Formula & Space group & Theory & Result \\
\hline
ZnNaK₂B₅O₁₀ & C2/c & HSE & calculated bandgap energy 6.01 eV \\
CoAgKCl₅ & C2/c & r2SCAN+U+rVV10 shifted to the HSE06 gap & index of refraction at 589 nm for light polarized 13° from the c-axis 1.32; refractive index for 589 nm light polarised at an angle of 34° to the a-axis 1.96; nb(589 nm) 2.02 \\